According to r2SCAN, a Si dangling bond (backed by three Si) near the interface of HfO2 on Si(001) (0.7 Å into the Si from interface 2, the lower (001) face of Si against HfO2, total charge 0, reaction: Si• + NH3 → Si-NH2 + H) (remark: one path at one site in one model; the released atom ends up bonded, not free; not checked against measurements) has an energy of the initial state with respect to the neutral dangling bond plus free NH3 of -0.73 eV and an EFS − E(DB⁰) − E(NH3, gas) of -0.82 eV. According to r2SCAN+rVV10, a Si dangling bond (backed by three Si, a centre of the Pb family) near the interface of Si(110)/SiO2 interface (0.9 Å into the Si from interface 1, total charge 0, reaction: Si• + NH3 → Si-NH2 + H) (remark: one path at one site in one model; the released atom ends up bonded, not free; an end point may not be fully relaxed; the path dips below its start; not checked against measurements) has an energy of the initial state with respect to the neutral dangling bond plus free NH3 of -0.10 eV.